First-principles data

crystal  space group  case  theory  remark  isotropic ¹⁹F hyperfine coupling constant [MHz]  anisotropic ¹⁹F hyperfine constant b (A∥ = a + 2b) [MHz]
HfO2  Pca21  F on O's site next to La on Hf's site, charge +1, spin 1/2, on the O site with 3 Hf at a mean 2.10 Å, about C1 symmetry, nucleus: F with 2 Hf at 2.11 to 2.18 Å and 1 La at 2.46 Å, part of the defect, 3.41 Å from the atom with the most spin  r2SCAN on HSE06 geometries  a lower, rearranged state exists; the electron may be partly the host's own; in a test radical the isotropic part was over 25% off the all-electron value  0.34  1.25